crystal & case & theory & remark & result \\
\hline
monoclinic O2Zr & Cl_O–Al_Zr, charge 0, on the O site with 3 Zr at 2.05 to 2.16 Å, atom: Zr with 6 O at 2.05 to 2.24 Å and 1 Cl at 2.50 Å, 2.5 Å from the defect & PBEsol ΔSCF on r²SCAN geometries & such values missed their lab check, which had only other elements & Zr 3d binding energy shift with respect to the pristine bulk 0.03 eV \\
a-ZrO2 on a-SiO2 & Zr atom (bonded to 7 O at 2.00 to 2.57 Å; 4.2 Å from the defect's centre; 2.9 Å into the amorphous ZrO2 from the interface) at interstitial H (charge -1; 3.1 Å into the amorphous ZrO2 from the interface) in a stack & HSE06 ΔSCF & atoms' shifts narrowly missed their lab check; one small model of the interface & Zr 3d core-level shift with respect to the mean binding energy in the interior of a-ZrO2 without the defect -0.35 eV \\
orthorhombic Hf0.5Zr0.5O2(100)/amorphous SiO2 stack & Zr atom (bonded to 6 O at 2.07 to 2.33 Å; 2.1 Å from the defect's centre; 4.0 Å into the orthorhombic Hf0.5Zr0.5O2 from the interface) at an O vacancy (charge 0; 4.5 Å into the orthorhombic Hf0.5Zr0.5O2 from the interface) in a stack & HSE06 ΔSCF & atoms' shifts narrowly missed their lab check; one small model of the interface; the alloy is an ordered stand-in & Zr 3d BE shift vs. the same atom without the defect -1.18 eV \\
a-ZrO2 on a-Al2O3 & Zr atom (bonded to 7 O at 2.08 to 2.23 Å; 2.2 Å from the defect's centre; 4.0 Å into the amorphous ZrO2 from the interface) at an O vacancy (charge +2; 4.1 Å into the amorphous ZrO2 from the interface) in a stack & HSE06 ΔSCF & atoms' shifts narrowly missed their lab check; one small model of the interface; includes a wider rearrangement of the stack & Zr 3d core-level shift with respect to the mean binding energy in the interior of a-ZrO2 without the defect 0.48 eV \\